HSE06 on r2SCAN geometries run on InGaZnO4 in a low-density amorphous state at 4.75 g/cm³, O atom (bonded to 2 In, 1 Ga and 1 Zn; 3.35 Å from the defect) at an O vacancy (charge 0; the missing O was bonded to 1 In and 2 Ga; nearest metals In at 1.6 Å, Ga at 1.6 Å, Ga at 2.5 Å, Ga at 3.3 Å and Ga at 3.6 Å) (remark: such values missed their lab check; a learned potential made the glass; includes a lasting rearrangement of the glass) finished: oxygen-17 quadrupolar coupling C_Q = 2.79 MHz